compound, symmetry, system, functional, remark, result, observed
MoIrRh3Ni3, P-4m2, -, r2SCAN, without LO-TO splitting, highest zone-center phonon frequency 236 cm-1, -
NiCoSi4, R-3m, keeping the IrCoSi4 lattice, rSCAN, -, theoretical band gap 0.0 eV, -
Sc5CN4, I4/m, -, WC, doubtful: it includes the strain energy of another functional's geometry, formation energy -1.9 eV/atom, -
PdNiSn, P-62m, -, HSE06, -, formation energy -0.4 eV/atom, -
Ba7Al3O2, Cmmm, -, HSE06, -, theoretical band gap 0.0 eV, -
Ti3Rh2Cu2Al, Pmm2, under biaxial strain of +0.8% in the (001) plane, MACE-MPA-0 (machine-learned potential), -, "energy relative to the unstrained cell 0.743 meV/atom; mean in-plane stress, positive in tension 1.019 GPa", -
Ba2Fe2OSe2Br2, I4/mmm, -, PBEsol, -, lowest optical phonon at the zone centre (negative if imaginary) -27.98 cm⁻¹, -
RaAs2O6, P-31m, uniaxial [1-100] strain of +1.6%, SOGGA, doubtful, hole mass (harmonic mean over directions) 2.124 m_e, -
Ag2CuSn9, C2/m, keeping the Ag2CuIn9 lattice, HISS+SOC, -, density of states within about 0.4 eV of the Fermi level 0.337 states/eV per atom, -
C6H2F4O2, P21/c, -, rVV10, -, theoretical smallest direct gap 2.703 eV, -
Ti3C2N, Immm, -, PET-OMAD-S (machine-learned potential), -, volume 10 Å³/atom, -
BaIrRhO6, P312, under 4 GPa pressure, optPBE-vdW, -, volume 15 Å³/atom, -
La4Cd4SiGe3, C2, -, PET-MAD-S 1.6 (machine-learned potential), -, volume 26 Å³/atom, -
Co3Pd, P-6m2, non-spin-polarized, r2SCAN, -, theoretical band gap 0.0 eV, -
BaSiF6, R-3, -, LDA, -, theoretical smallest direct gap 7.845 eV, -
MoTi5ZrN7, R3m, -, SevenNet-l3i5 (machine-learned potential), -, volume 10 Å³/atom, -
α-PbO2-type GeO2, Pbcn, -3% biaxial strain in the (010) plane, r2SCAN, -, theoretical band gap 3.1 eV, "unstrained GeO2 (rutile, P42/mnm): band gap 4.68 eV"
VS2, P6_3mc, -, LDA, doubtful: it includes the strain energy of another functional's geometry, formation energy -1.1 eV/atom, -
Cu3Se2, R32, -, HSE06, -, density of states within about 0.2 eV of the Fermi level 0.551 states/eV per atom; shear modulus (Hill average) 22.39 GPa; Young's modulus (Hill average) 60.57 GPa; elastic constant C11 103.7 GPa; elastic constant C12 50.62 GPa; elastic constant C13 55.73 GPa, -
Ti4Ru3Cu, C2/m, -, PET-OMAD-S (machine-learned potential), -, formation energy -0.6 eV/atom, -
Y2Co6Al3B, P-6m2, -, HSE06, -, density of states within about 0.4 eV of the Fermi level 0.299 states/eV per atom, -
Ni7Al, Fm-3m, -, MEAM (force field), -, lowest optical phonon at the zone centre (negative if imaginary) 130.4 cm⁻¹, -
TiMo2, Fd-3m, on the lattice of ZrMo2, r2SCAN, -, mean distance to the nearest neighbour 2.842 Å; mean distance from the Ti site to its 16 nearest neighbours 3.186 Å, -
C5N4, R3c, under 1 GPa pressure, HSE06+D3, doubtful, hole mass (harmonic mean over directions) 3.465 m_e, -
Mg3Co4Ga, P4/mmm, -, LDA, -, net magnetic moment 0.2 μB/atom, -
K2CaTiSe4, P2/m, -, r2SCAN, -, hole mass (harmonic mean over directions) 0.395 m_e, -
Pb4CdS3Se2, I4/mmm, uniaxial [001] strain of +1.2%, PBEsol, -, volume 26 Å³/atom, -
Y2TeS, R-3m, -, PET-MAD-S 1.6 (machine-learned potential), -, shear modulus (Hill average) 39.12 GPa; Young's modulus (Hill average) 99.05 GPa; energy relative to the P63/mmc structure 26.98 meV/atom; Poisson's ratio (Hill average) 0.266; longitudinal speed of sound in a polycrystal 4.683 km/s; transverse speed of sound in a polycrystal 2.644 km/s, -
IrNi5, P-62m, +0.75% biaxial strain in the (0001) plane, PBEsol, -, volume 11 Å³/atom, -
Sc3InAl2N6, Amm2, +2.4% uniaxial strain along [010], PBEsol, -, volume 11 Å³/atom, -
NbMoSi, Pnma, -, PBEsol+DMFT, -, largest lasting moment of a d shell in the paramagnet 0.135 μB; largest instantaneous moment of a d shell 1.728 μB; mass enhancement of the quasiparticles 1.113, -
Pb3Nb2TiO9, P-3m1, -, MACE-MPA-0 (machine-learned potential), -, lowest optical phonon at the zone centre (negative if imaginary) -53.99 cm⁻¹, -